First-principles data

evGW0@r2SCAN run on orthorhombic C2H2N2O (#62), at p = 1 GPa finished: calculated direct band gap = 7.727 eV
HSE run on tetragonal CuAlSiTe4 (#82), under biaxial strain of -3% in the (001) plane, other dimensions fixed finished: calculated direct band gap = 2.126 eV
PBE0 run on CuAu-type CuInS2, (001) in-plane biaxial strain of +1.6% finished: calculated direct band gap = 1.246 eV, median optical excitation energy = 5.990 eV; vs measured: unstrained CuInS2 (chalcopyrite, I-42d): band gap = 1.5 eV
r²SCAN run on triclinic CuAg3Cd2Ge2S2Te6 (#1), at p = 4 GPa finished: calculated direct band gap = 0.541 eV
HSE run on cubic GeHfO3 (#221), at p = 6 GPa finished: calculated direct band gap = 2.866 eV
HSE12s run on trigonal InAsSSe2 (#156) finished: calculated direct band gap = 1.062 eV
HSE run on HgSiCl6 (R-3) finished: calculated direct band gap = 2.962 eV
HSE run on orthorhombic K2LiAgBr2Cl2 (#25) finished: calculated direct band gap = 4.466 eV, median optical excitation energy = 10.06 eV